Computed values

1. AuCuSeS3 in P21/m: PET-MAD-S 1.6 (machine-learned potential) G_VRH 22.72 GPa, polycrystalline Young's modulus (Hill) 57.20 GPa, Poisson's ratio (Voigt–Reuss–Hill average) 0.259, polycrystalline longitudinal sound velocity 3.480 km/s, transverse wave speed cT in a polycrystalline solid 1.985 km/s, Debye characteristic temperature from elastic data 238.4 K